{"compound": "corundum (aluminum(III) oxide)", "system": "aluminum vacancy defect adjacent to fluorine on the oxygen site, charge -2, atom: Al with 5 O at 1.84 to 1.93 Å and 1 F at 2.09 Å, 2.1 Å from the defect", "method": "r²SCAN", "Bader charge of Al (ground state) [e]": 2.51, "change in the Bader charge of Al (from the perfect crystal) [e]": 0.00}